Formula & Case & Theory & Remark & Average formation energy per adsorbate at a coverage of 3.6 nm⁻², relative to gas-phase CH$_{4}$, NH$_{3}$ and H$_{2}$ [eV] \\
\hline
adlayer of Me-amd on Al/Cu-terminated θ-CuAl2(101) & 1.41 nm² cell, Me-amd: N,N'-dimethylacetamidinate & rev-vdW-DF2 & not checked against measurements; the surface itself rearranges; at best metastable in rev-vdW-DF2 & 3.22 \\